Simulation summary

Compound & Space group & Functional & Volume [Å³/atom] \\
\hline
CsZnP & I4/mmm & HSE06 & 43.3 \\